## wurtzite-type AlN doped with zinc on 4.17% of the cation sites and oxygen on 4.17% of the anion sites, zero stress, one Al46Zn2N46O2 SQS supercell, coherent switching path through the planar layered-hexagonal structure
DFT-LDA results
switched charge density along c divided by two (Ps): 134.3 μC/cm²

## wurtzite Al0.75Sc0.25N with O on 6.25% of the anion sites and compensating vacancies on 2.08% of the cation sites, (0001) film at +3% biaxial strain, one quasi-random Al35Sc12N45O3 cell, uniform polarization reversal through the layered hexagonal structure
r2SCAN meta-GGA results
switched charge density along c divided by two (Ps): 95.5 μC/cm²